Simulation summary

RPBE ΔSCF on r2SCAN+rVV10 geometries predicts that a surface Ta atom (bonded to 5 N, and to S of the adsorbate; 0.6 Å below the adsorbate-free surface's top heavy atom) beside reacted SF6 (split into F2S (on Ta) and 4 × F (on Ta)) on clean c-TaN(100) with a distorted structure (areal coverage of 0.65 per square nanometer) (remark: its lab check passed, but had no case like this; the thin slab distorts; the surface is metastable, as it has a lower form; the slab is probably too thin, so it may be 0.4 eV off; other products may be lower) has a ΔBE(Ta 4f7/2) vs. the substrate peak of -0.36 eV.

HSE06 ΔSCF on r2SCAN+rVV10 geometries gives a Ta atom (in Cl2Ta; bonded to 2 Cl, and to 3 O of the surface) of the adsorbed product of the step O-H* + (O)2TaCl3* → (O)3TaCl2* + HCl (earlier: TaCl5 binds at O-H and loses Cl as HCl, then the grafted group loses Cl as HCl to another O-H) on amorphous SiO2 with 4.1 OH groups/nm² (areal coverage of 0.69 per square nanometer) (remark: not checked against measurements; one small patch, and a learned potential made the glass; the surface is metastable, as it has a lower form; the product may have lower forms; less sure for a transition metal in a compound) a ΔBE(Ta 4f7/2) vs. gas-phase TaCl5 (reference Ta bonded to 5 Cl) of -0.50 eV.